Calculated properties

CaTiGeO5 [C2/c] / HSE06+D3 / calculated bandgap: 4.60 eV
PON [Ima2] / r2SCAN / calculated bandgap: 6.02 eV
Cs4SrO3 [Pbca] / r2SCAN / calculated bandgap: 1.30 eV
Cu2In3Sn [Pn-3m] / r2SCAN / calculated bandgap: 0.00 eV
calcite-type ScBO3 / DD-RSH-CAM / calculated bandgap: 8.41 eV
Ra2HfO4 [I4/mmm] / G0W0 with spin-orbit coupling / calculated bandgap: 5.19 eV
Ca3BiTe2 [P-3m1] / r2SCAN+rVV10 / calculated bandgap: 0.00 eV
Hf2V2WO12 [Pbcn] / HSE06 / calculated bandgap: 4.69 eV
K4MgS3 [C2/m] / HSE06 / calculated bandgap: 3.44 eV
Li2CoMnV2(BO3)4 [P2] / HSE06 / calculated bandgap: 3.08 eV
Na5Li2Te2 [P4/nmm] / r2SCAN / calculated bandgap: 0.00 eV
Au4Al3 [R-3m] / r2SCAN / calculated bandgap: 0.00 eV
Na2MgSi [F-43m] / HSE06+D3 / calculated bandgap: 0.51 eV
zinc blende CdSe, start: HSE06 / GW (G0W0 from HSE06) / calculated bandgap: 1.97 eV; vs expt.: band gap 1.7 eV (sphalerite, 300 K, direct)
SnGe2O6 [P321] / TASK / calculated bandgap: 3.40 eV
MnTi2O5 [C2/c] / HSE06 / calculated bandgap: 2.24 eV
Ba2LaAg5Se6 [C2/m] / HSE06 / calculated bandgap: 1.96 eV
Sb3AsO6 [Pc] / r2SCAN+rVV10 / calculated bandgap: 2.81 eV
CoBO3 [Pbca] / r2SCAN / calculated bandgap: 1.50 eV
rhombohedral WS2 / DD-r2SCANH with spin-orbit coupling / calculated bandgap: 1.49 eV; vs expt.: optical gap 2.07 eV (3R)
CuAlSi2As4 [P-42c] / r2SCAN / calculated bandgap: 0.40 eV
KMgBr3 [Cmcm] / r2SCAN+rVV10 / calculated bandgap: 4.41 eV
Sc2Mg5N [R-3m] / r2SCAN / calculated bandgap: 0.00 eV
Sm2Al3O6N [P-42_1m] / HSE06 (remark: 4f levels left out) / calculated bandgap: 4.99 eV